| compound | symmetry | theory | result |
|---|---|---|---|
| SrHfZn4 | P6/mmm | r2SCAN | unscreened Drude plasma frequency ħω_p 3.89 eV; minimum unscreened ħω_p over polarizations 2.10 eV; lowest plasmon energy 12.13 eV; absorptance averaged over the solar spectrum in the opaque limit 45 %; visible light transmittance of a 10 nm film 24 %; hyperbolic bandwidth 0.05 eV |
| orthorhombic NiPt14Sb | Cmmm, no. 65 | r2SCAN | ΔEf -0.1 eV atom⁻¹ |
| monoclinic ordered Sr3In1.5Al0.5 | P21/m, no. 11 | r2SCAN | electric field gradient (EFG) Vzz at aluminum nuclei 2.01 ×10²¹ V/m²; Al-site field-gradient asymmetry parameter 0.62; magnitude of e²qQ/h at the Al site 7.14 MHz; position of the highest-frequency peak in the aluminum NQR spectrum 2.01 MHz |
| Ta4CoSi | P4/mcc | r2SCAN | electric field gradient (EFG) Vzz at tantalum nuclei 11.5 ×10²¹ V/m²; Ta-site field-gradient asymmetry parameter 0.23; magnitude of e²qQ/h at the Ta site 880 MHz; position of the highest-frequency peak in the tantalum NQR spectrum 188 MHz; electric field gradient (EFG) Vzz at cobalt nuclei 2.66 ×10²¹ V/m²; Co-site field-gradient asymmetry parameter 0.00 |
| monoclinic SrHfTe3 | C2, no. 5 | r2SCAN+rVV10 | ΔEf -1.3 eV atom⁻¹ |
| monoclinic K2BaHg2Se4 | C2/m, no. 12 | r2SCAN+SOC | spin splitting ΔEVB 0.00 meV; valence-band linear Rashba/Dresselhaus spin-splitting coefficient 0.00 eV Å; magnitude of the conduction-band spin splitting 0.00 meV; linear spin-splitting coefficient of the conduction band 0.00 eV Å |
| trigonal BaSr2Ca4 | P3m1, no. 156 | r2SCAN | atomic volume 50 Å3/atom |
| monoclinic Ca2MnRhO6 | C2/m, no. 12 | HSE06 | calculated bandgap 0.4 eV |
| monoclinic HgIn2SnBr4 | C2/m, no. 12 | r2SCAN+rVV10 | closest Sn–Br contact distance 2.95 Å; closest In–Br contact distance 3.11 Å; closest Hg–In contact distance 3.21 Å |
| monoclinic Sc4NiRh | C2/c, no. 15 | r2SCAN | PDOS(EF) of scandium 3d orbitals per eV per atom of Sc 0.99; PDOS(EF) of nickel 3d orbitals per eV per atom of Ni 0.35; PDOS(EF) of rhodium 4d orbitals per eV per atom of Rh 0.22 |
| cubic NbFeSn | F-43m, no. 216 | r2SCAN | d ln μ/d ln V of the magnetic moment μ 2.93; bulk modulus under hydrostatic loading 130 GPa |
| Na2Ni2USe4 | P-1 | r2SCAN | net magnetization 0.0 μB/atom |